Calculated properties

According to DFT (r2SCAN), face-centered cubic iridium (3 1 1) (3.5-Å-thick slab) has a work function Φ of 5.2 eV. In experiments on Ir (Fm-3m), the work function is 5.67 eV (one particular crystal face).